First-principles data

Within PBEsol, tetragonal (P42/nmc) HfO2 co-doped with 6.25 at.% Sr and 6.25 at.% W (cation basis) (0 GPa, Hf28Sr2W2O64 quasirandom supercell, single configuration) (remark: the same calculation in r2SCAN+rVV10 missed its lab check; the tetragonal cell is distorted, and is tetragonal only on average) is found to have an energy relative to the polar o-phase (Pca2_1) of 5.1 meV per formula unit.

Within LDA, Hf0.5Zr0.5O2 in the antipolar Pbca structure, dual-substituted on the cation sublattice with 3.12% Ge and 3.12% Ce (0 GPa, Hf15Zr15GeCeO64 quasirandom supercell, single configuration) (remark: not checked against measurements) is found to have an energy relative to the polar o-phase (Pca2_1) of -1.4 meV per formula unit.

centrosymmetric orthorhombic (Pbcn) HfO2 with Ba dopants on 6.25% and Mo dopants on 6.25% of the metal sites (0 GPa, Hf28Ba2Mo2O64 quasirandom supercell, single configuration) was studied in HSE06 on r²SCAN+rVV10 geometries (remark: not checked against measurements), where its energy relative to the polar o-phase (Pca2_1) equals -40.4 meV per formula unit.

monoclinic Hf0.75Zr0.25O2 (P21/c) alloyed with Si at 3.12% of the metal sites (0 GPa, Hf23Zr8SiO64 quasirandom supercell, single configuration) was studied in HSE06 on r²SCAN+rVV10 geometries (remark: not checked against measurements), where its energy relative to the polar o-phase (Pca2_1) equals -67.1 meV per formula unit.

Within HSE06 on r²SCAN+rVV10 geometries, tetragonal (P42/nmc) Hf0.5Zr0.5O2 co-doped with 6.25 at.% Sr and 12.5 at.% Nb (cation basis) (0 GPa, Hf13Zr13Nb4Sr2O64 quasirandom supercell, single configuration) (remark: the same calculation in r2SCAN+rVV10 missed its lab check; the tetragonal cell is distorted, and is tetragonal only on average) is found to have an energy relative to the polar o-phase (Pca2_1) of 0.2 meV per formula unit.

Within r²SCAN+rVV10, Hf0.5Zr0.5O2:Sc,W (12.5 and 6.25 cat%, respectively) in the monoclinic P21/c phase (0 GPa, Hf13Zr13Sc4W2O64 quasirandom supercell, single configuration) (remark: not checked against measurements) is found to have an energy relative to the polar o-phase (Pca2_1) of -46.6 meV per formula unit.

monoclinic P21/c ZrO2 with 3.12% Mg substitution on the cation sublattice and, on the O sublattice, 1.56% charge-compensating plus 1.56% uncompensated vacancies (0 GPa, Zr31MgO62 quasirandom supercell, single configuration) was studied in LDA (remark: not checked against measurements), where its energy relative to the polar o-phase (Pca2_1) equals -31.0 meV per formula unit.

Within r2SCAN, non-polar orthorhombic (Pbcn) HfO2 with N on 1.56% of the anion sites and H on 1.56% of the anion sites (fully relaxed Hf32O62NH supercell) (remark: not checked against measurements) is found to have an energy relative to the polar o-phase (Pca2_1) of 34.2 meV per formula unit.

antipolar orthorhombic (Pbca) HfO2 with Y on 3.12% of the cation sites and P on 3.12% of the cation sites (stress-free, one quasi-random Hf30YPO64 cell) was studied in PBEsol (remark: not checked against measurements), where its energy relative to the polar o-phase (Pca2_1) equals -1.1 meV per formula unit.

ZrO2 in the antipolar Pbca structure, dual-substituted on the cation sublattice with 12.5% La and 6.25% W (0 GPa, Zr26La4W2O64 quasirandom supercell, single configuration) was studied in r²SCAN+rVV10 (remark: not checked against measurements), where its energy relative to the polar o-phase (Pca2_1) equals 0.1 meV per formula unit.

Within r2SCAN, Hf0.5Zr0.5O2:Ge,Ti (6.25 and 6.25 cat%, respectively) in the monoclinic P21/c phase (0 GPa, Hf14Zr14Ge2Ti2O64 quasirandom supercell, single configuration) (remark: not checked against measurements) is found to have an energy relative to the polar o-phase (Pca2_1) of -43.3 meV per formula unit.

centrosymmetric orthorhombic (Pbcn) Hf0.5Zr0.5O2 with Sc dopants on 6.25% and W dopants on 3.12% of the metal sites (0 GPa, Zr15Hf14Sc2WO64 quasirandom supercell, single configuration) was studied in r2SCAN (remark: not checked against measurements), where its energy relative to the polar o-phase (Pca2_1) equals 32.2 meV per formula unit.

centrosymmetric orthorhombic (Pbcn) HfO2 with Ba dopants on 3.12% and Mo dopants on 3.12% of the metal sites (0 GPa, Hf30BaMoO64 quasirandom supercell, single configuration) was studied in HSE06 on r²SCAN+rVV10 geometries (remark: not checked against measurements), where its energy relative to the polar o-phase (Pca2_1) equals -31.3 meV per formula unit.

P42/nmc tetragonal ZrO2:(La,H), La on 6.25% of cation sites, H on 3.12% of anion sites (0 GPa, Zr30La2O62H2 quasirandom supercell, single configuration) was studied in PBEsol (remark: the same calculation in r2SCAN+rVV10 missed its lab check), where its energy relative to the polar o-phase (Pca2_1) equals 20.8 meV per formula unit.

Within PBEsol, centrosymmetric orthorhombic (Pbcn) HfO2 with Sr dopants on 3.12% and W dopants on 3.12% of the metal sites (0 GPa, Hf30SrWO64 quasirandom supercell, single configuration) (remark: not checked against measurements) is found to have an energy relative to the polar o-phase (Pca2_1) of 44.2 meV per formula unit.

Within r²SCAN+rVV10, Hf0.5Zr0.5O2 in the antipolar Pbca structure, dual-substituted on the cation sublattice with 3.12% Sr and 3.12% W (0 GPa, Hf15Zr15SrWO64 quasirandom supercell, single configuration) (remark: not checked against measurements) is found to have an energy relative to the polar o-phase (Pca2_1) of -18.3 meV per formula unit.